Computed values

We ran r2SCAN (VASP, relaxed) on Se for Si in the film (site 6, with 7 Ti and 2 Si as neighbours) at a contact of amorphous Ti0.50Si0.50 on Si, wide sample 3 and found that its segregation energy E_seg from the bulk is -1.22 eV, its ΔΦBn is 0.0377 eV and its dopant-induced volume change ΔV is 7.05 Å^3.

When As at film void site 3 (neighbors Ti ×2, Si ×6) in a-Ti0.50Si0.50/Si contact stack sample #6 is calculated with r2SCAN (VASP, relaxed), the segregation energy E_seg from the bulk is 0.44 eV, the ΔΦBn is 0.0156 eV and the dopant-induced volume change ΔV is 16.7 Å^3.

We ran PET-MAD (a learned potential, unrelaxed) on Sb for Si in the film (site 3, with 3 Ti and 2 Si as neighbours) at a contact of amorphous Ti0.33Si0.67 on Si, sample 4 and found that its segregation energy E_seg from the bulk is -0.379 eV.

When the Sn_Si defect coordinated to 3 Ge and 1 Si at site 1 in plane 1 of Si0.5Ge0.5/a-Ti0.50(Si,Ge)0.50 junction sample 15 is calculated with r2SCAN (VASP, relaxed), the segregation energy E_seg from the bulk is -0.417 eV, the ΔΦBn is 0.0293 eV and the dopant-induced volume change ΔV is 9.06 Å^3.

When substitutional B on Ge site 4 (6 Ti and 2 Ge neighbors) in the film of the amorphous Ti0.50Ge0.50/Ge contact (sample 1) is calculated with r2SCAN (VASP, relaxed), the segregation energy E_seg from the bulk is -0.0239 eV, the ΔΦBn is 0.0252 eV and the dopant-induced volume change ΔV is -12.1 Å^3.

When substitutional C on Ge site 7 (4 Ti and 1 Ge neighbors) in the film of the amorphous Ti0.50Ge0.50/Ge contact (sample 2) is calculated with PET-MAD (a learned potential, unrelaxed), the segregation energy E_seg from the bulk is -0.722 eV.

When sample 11 of the contact of amorphous Ti0.50Si0.50 on silicon with Si replaced by In at plane 4, site 1 (4 Si neighbours) is calculated with HSE06+SOC, the segregation energy E_seg from the bulk is -0.951 eV and the ΔΦBn is 0.456 eV.

When sample 4 of the contact of amorphous Ti0.33Si0.67 on silicon with Si replaced by B at plane 3, site 1 (4 Si neighbours) is calculated with r2SCAN (our DFT code, unrelaxed), the segregation energy E_seg from the bulk is -0.3 eV and the ΔΦBn is 0.718 eV.